Crystal; Case; Functional; Remark; Result
reaction Ru(C2H5)Cp(CO)2* → Ru(C2H5)(CO)2* + (Cp)* on Ru(10-15) precovered with 8.9 CO per nm²; surface cell area 1.69 nm²; harmonic transition-state theory on r2SCAN+rVV10//rev-vdW-DF2; "the same calculation in rev-vdW-DF2 missed its lab check on clean surfaces' barriers; the barrier may be far too high, as the path may not begin at the reactant's lowest pose; DFT didn't follow the whole path; may be too fast, as any rise to the separated fragments isn't counted"; "log10 of the forward rate constant in s⁻¹ (200 °C) 3.2; log10 of the forward rate constant in s⁻¹ (300 °C) 4.9; log10 of the forward rate constant in s⁻¹ (400 °C) 6.2"
the reaction N2O* → N2* + O* on Rh(111) precovered with 6.0 Cl per nm²; 1.01 nm² cell; harmonic transition-state theory on rev-vdW-DF2; this method missed its lab check on clean surfaces' barriers; "log10 of the forward rate constant in s⁻¹ (200 °C) 7.5; log10 of the forward rate constant in s⁻¹ (300 °C) 8.3; log10 of the forward rate constant in s⁻¹ (400 °C) 8.8; log10 of the backward rate constant in s⁻¹ (300 °C, per site at unit coverages) -9.1; log10 of the reaction probability per collision from the gas (300 °C, if the layer doesn't block it) -2.9"
reaction Ir(MeCp)(chd)* → Ir(MeCp)* + chd* on Ir(111) precovered with 5.6 CO per nm²; 1.61 nm² cell, chd: 1,3-cyclohexadiene; harmonic transition-state theory on r2SCAN+rVV10//rev-vdW-DF2; "the same calculation in rev-vdW-DF2 missed its lab check on clean surfaces' barriers; includes a transfer of charge that depends on the cell, and is probably overstated; DFT didn't follow the whole path; may be too fast, as any rise to the separated fragments isn't counted"; "log10 of the forward rate constant in s⁻¹ (200 °C) 5.6; log10 of the forward rate constant in s⁻¹ (300 °C) 6.7; log10 of the forward rate constant in s⁻¹ (400 °C) 7.5"